Calculated properties

TiIrGa$_{2}$ in Cmcm, No. 63 | DFT (r2SCAN) | λ at the reflectance dip: 510 nm | reflectance at the dip minimum: 46 %
BaNbS4 in C2/c | r2SCAN+rVV10 | λ at the reflectance dip: 550 nm | reflectance at the dip minimum: 23 %
CaPdAl$_{2}$ in Cmcm, No. 63 | DFT (r2SCAN) | λ at the reflectance dip: 500 nm | reflectance at the dip minimum: 47 %
La$_{3}$Mg$_{3}$Pd$_{2}$In in P$\bar{6}$2m, No. 189 | DFT (r2SCAN) | λ at the reflectance dip: 400 nm | reflectance at the dip minimum: 46 %
CaLaAgSi$_{3}$ in Fmmm, No. 69 | DFT (r2SCAN) | λ at the reflectance dip: 650 nm | reflectance at the dip minimum: 38 %
Nd$_{2}$BiO$_{2}$ in I4/mmm, No. 139 | DFT (r2SCAN) | λ at the reflectance dip: 540 nm | reflectance at the dip minimum: 9 %
MgTiPtGa in F$\bar{4}$3m, No. 216 | DFT (r2SCAN) | λ at the reflectance dip: 520 nm | reflectance at the dip minimum: 39 %
MgGa$_{4}$Al in C2/m, No. 12 | DFT (r2SCAN) | λ at the reflectance dip: 650 nm | reflectance at the dip minimum: 81 %
MoCo$_{2}$Pt in I$\bar{4}$m2, No. 119 | DFT (r2SCAN) | λ at the reflectance dip: 630 nm | reflectance at the dip minimum: 59 %
Y3Mg3AgGa2 in P-62m | DFT (r2SCAN) | λ at the reflectance dip: 620 nm | reflectance at the dip minimum: 56 %
ZrMnSn in P6$_{3}$/mmc, No. 194 | DFT (r2SCAN) | λ at the reflectance dip: 400 nm | reflectance at the dip minimum: 43 %
SrGa$_{3}$Ge in I4mm, No. 107 | DFT (r2SCAN) | λ at the reflectance dip: 690 nm | reflectance at the dip minimum: 59 %